Computed values

slab model of the orthorhombic Pca21 ZrO$_{2}$ (011) surface (free-standing, 8 cation layers), polar c axis, 3 O replaced with F (2 F per O) on each face of a 38 Å² surface cell by r2SCAN on r2SCAN+rVV10 geometries (remark: not checked against measurements; includes the effect of the field from its faces' net charge; the bare film is only metastable) -> energy change from the bare film (per O replaced by 2 F, taking up HF and giving off H2O, negative if favorable) -2.094 eV